We ran r2SCAN + Boltzmann transport with electron-phonon scattering on C49 HfGe2 (with b the longest axis and c the shortest) (remark: this method missed its lab check) and found that its ρa(295 K), phonon-limited is 20.1 μΩ·cm, its phonon-limited electrical resistivity along b at 295 K is 63.9 μΩ·cm, its ρph along the c axis at 295 K is 19.2 μΩ·cm, its phonon-limited electrical resistivity at 295 K from the direction-averaged conductivity is 25.5 μΩ·cm and its electron mean free path λ at 295 K, from the ρλ product and the phonon-limited resistivity is 8.37 nm.
We ran r2SCAN + spin-orbit coupling + Boltzmann transport on L12 Pt3Ag [Pm-3m] (remark: the same calculation in r2SCAN missed its lab check) and found that its intrinsic (phonon-limited) resistivity ρ at 295 K is 13.6 μΩ·cm, its intrinsic (phonon-limited) resistivity ρ at 373 K is 17.2 μΩ·cm and its intrinsic (phonon-limited) resistivity ρ at 673 K is 30.1 μΩ·cm.
When bcc Ba is calculated with r2SCAN + Boltzmann transport with electron-phonon scattering (remark: the structure isn't fully relaxed), the intrinsic (phonon-limited) resistivity ρ at 295 K is 24.5 μΩ·cm and the electron mean free path λ at 295 K, from the ρλ product and the phonon-limited resistivity is 10.4 nm.
When Au2InGa2 [P63/mmc] is calculated with r2SCAN + spin-orbit coupling + Boltzmann transport (remark: the same calculation in r2SCAN missed its lab check), the ρa(295 K), phonon-limited is 10.2 μΩ·cm, the ρph along the c axis at 295 K is 26.0 μΩ·cm and the direction-averaged phonon-limited resistivity at 295 K is 12.8 μΩ·cm.